Ti<sub>3</sub>Nb<sub>2</sub>C<sub>4</sub>(001) slab (space group C2/m), 6.5 Å film by DFT-LDA -> work function 3.20 eV
HfNi2As2 (space group P-3m1), (11-20) surface, 5.9 Å film by MACE-MPA-0 (machine-learned potential) -> surface energy 1.24 J m⁻²
NbIrNi<sub>4</sub> (space group F-43m) by DFT-LDA -> average DOS within approximately ±0.4 eV of the Fermi level 1.140 states/eV per atom
Hf<sub>3</sub>Zr<sub>4</sub>N<sub>7</sub> (space group C2/m), neutral Hf monovacancy (site 1 of 2), 42-atom cell, from the pure elements by PET-OMat-S (machine-learned potential) -> energy of formation 2.39 eV
Sr<sub>5</sub>O<sub>4</sub>(100) slab (space group I4/m), 8.2 Å film by r2SCAN meta-GGA -> mean NN distance 2.401 angstrom, film thickness measured between the outermost atomic centers 7.294 angstrom, shortest interatomic distance 2.266 angstrom
Nb<sub>4</sub>V<sub>2</sub>CN<sub>5</sub> (space group P3m1) by r²SCAN+SOC -> average DOS within approximately ±0.4 eV of the Fermi level 0.328 states/eV per atom
Sc<sub>2</sub>Ru<sub>3</sub>Ni (space group R-3m), Mn incorporated on the Sc sublattice, 1 in 8 by r2SCAN meta-GGA -> average DOS within approximately ±0.4 eV of the Fermi level 0.775 states/eV per atom, electron spin polarization in an energy window around E<sub>F</sub> 2.22 %, net spin magnetic moment per cell 4.852 Bohr magnetons, largest single-site spin moment (m<sub>max</sub>) 4.258 Bohr magnetons
MgZn3S2Te2 (space group P3m1) by r2SCAN meta-GGA -> lattice parameter along the a axis 4.121 angstrom, unit-cell parameter c 27.06 angstrom
CdHg<sub>4</sub>Zn<sub>3</sub>Te<sub>8</sub> (space group Cm), Sb incorporated on the Hg sublattice (site 1 of 4), 1 in 12 by HSE06 hybrid DFT (remark: doubtful: it includes the strain energy of another functional's geometry) -> energy of substitution 2.08 eV
Ni<sub>6</sub>SiS<sub>2</sub> (space group I4mm) by r2SCAN meta-GGA -> theoretical E<sub>gap</sub> 0.00 eV
Mg<sub>2</sub>CdZn<sub>5</sub>O<sub>8</sub> (space group P3m1), neutral Cd monovacancy, 64-atom cell by DD-r²SCANH -> theoretical HOMO-LUMO gap 0.000 eV, net spin magnetic moment per cell 2 Bohr magnetons, largest single-site spin moment (m<sub>max</sub>) 0.783 Bohr magnetons
FeCo<sub>2</sub>Pt<sub>5</sub>Ni<sub>2</sub>(110) slab (space group P2/m), 9.2 Å film by DFT (PBEsol) -> surface energy 2.44 J m⁻²
IrCo<sub>2</sub>Ni (space group P4/mmm), Mn incorporated on the Co sublattice, 12.5% Mn by r2SCAN meta-GGA -> unit-cell parameter c 3.675 angstrom, average bond length at the dopant site (12 nearest neighbors) 2.598 angstrom, ΔV/V (per-atom volumes) 1.179 %
Au<sub>5</sub>Ag<sub>4</sub>(100) slab (space group I4/mmm), 17.3 Å film by HSE06 hybrid DFT (remark: doubtful) -> average DOS within approximately ±0.2 eV of the Fermi level 0.290 states/eV per atom
Cd4Hg3Te7 (space group C2), S substituting for Te (site 5 of 7), 1 in 14 by DFT (PBEsol) -> theoretical HOMO-LUMO gap 0.000 eV
SnCd<sub>2</sub>HgS<sub>4</sub> (space group I-4) by DFT-LDA -> orientationally averaged effective hole mass (harmonic average) 0.829 m₀